Task: estimate the r²SCAN result for Ta5Ni6Sn6 (space group Cm).
Answer: volumetric mass density 10.50 g/cm^3, energy above the lowest-energy combination of other phases 11 meV atom⁻¹, cohesive energy Ec 5.36 eV/atom and Fermi-level density of states 0.29 per eV per atom

Task: estimate the r²SCAN result for Na2MgO2 (space group Immm).
Answer: volumetric mass density 2.44 g/cm^3, energy above the lowest-energy combination of other phases 170 meV atom⁻¹ and cohesive energy Ec 3.74 eV/atom

Q: What does r²SCAN give for Na4PtHf4N6 (space group P2/m)?
A: The volumetric mass density is 8.02 g/cm^3, the energy above the lowest-energy combination of other phases is 90 meV atom⁻¹, the cohesive energy Ec is 5.56 eV/atom and the Fermi-level density of states is 0.05 per eV per atom.

Q: What does r²SCAN give for Fe5Al6 (space group Immm)?
A: The volumetric mass density is 5.03 g/cm^3, the energy above the lowest-energy combination of other phases is 48 meV atom⁻¹, the cohesive energy Ec is 4.29 eV/atom and the Fermi-level density of states is 0.40 per eV per atom.

Task: estimate the r²SCAN result for BaPtIn2 (space group Cmcm).
Answer: volumetric mass density 8.62 g/cm^3, energy above the lowest-energy combination of other phases -21 meV atom⁻¹, cohesive energy Ec 3.91 eV/atom and Fermi-level density of states 0.41 per eV per atom

Q: What does r²SCAN+rVV10 give for Bi2Cd3OF10 (space group P1)?
A: The volumetric mass density is 7.32 g/cm^3, the energy above the lowest-energy combination of other phases is 34 meV atom⁻¹ and the cohesive energy Ec is 3.74 eV/atom.

Task: estimate the r²SCAN result for Pd5PtSnSi2 (space group Pm).
Answer: volumetric mass density 10.97 g/cm^3, energy above the lowest-energy combination of other phases 34 meV atom⁻¹, cohesive energy Ec 4.95 eV/atom and Fermi-level density of states 0.20 per eV per atom

Q: What does r²SCAN give for CsHf2Rh8Sb2 (space group P4/mmm)?
A: The volumetric mass density is 10.01 g/cm^3, the energy above the lowest-energy combination of other phases is 37 meV atom⁻¹, the cohesive energy Ec is 5.44 eV/atom and the Fermi-level density of states is 0.64 per eV per atom.